DFT results

HSE run on wurtzite AlN in P6_3mc, hexagonal, complex formed by Mg on the Al site and Zr on the Al site, charge +1, spin 1/2, about Cs symmetry, nucleus: Al with 4 N at 1.87 to 1.91 Å, 1.91 Å from the atom with the most spin, mean of 2 alike finished: quadrupole coupling constant C_Q(²⁷Al) = 5.97 MHz, asymmetry parameter η = 0.35, ∫(ρ↑ − ρ↓) dV over the atom's Voronoi cell = -0.004 electrons, s-projected spin magnetization within the atom's PAW sphere = -0.003 electrons, net p-electron spin within the atom's projector augmented-wave sphere = -0.005 electrons, atomic d spin population ρ_d (PAW sphere) = 0.004 electrons
r2SCAN on HSE06 geometries run on corundum (Al2O3), Pt on the Al site, charge 0, spin 1/2, about C1 symmetry, nucleus: Al with 6 O at 1.84 to 1.99 Å, 2.81 Å from the atom with the most spin finished: quadrupole coupling constant C_Q(²⁷Al) = 1.66 MHz, ∫(ρ↑ − ρ↓) dV over the atom's Voronoi cell = -0.002 electrons